Task: estimate the DFT (PBE) result for Ga7PAs6 [R3m] (biaxially strained by -3.6% in the (0001) plane).
Answer: length of lattice vector a 3.895 Å, lattice parameter c 70.37 Å, ρ 5.220 g/cm³, average distance from each atom to its closest neighbor 2.414 Å, shortest Ga–X distance (X in the first shell) 2.382 Å and largest Ga–ligand distance in the first coordination shell 2.483 Å

Q: What does DFT (PBEsol) give for Mo3Re7 [P3m1]?
A: The length of lattice vector a is 2.752 Å, the lattice parameter c is 22.68 Å, the ρ is 17.77 g/cm³, the average distance from each atom to its closest neighbor is 2.716 Å, the shortest Mo–X distance (X in the first shell) is 2.752 Å and the largest Mo–ligand distance in the first coordination shell is 2.896 Å.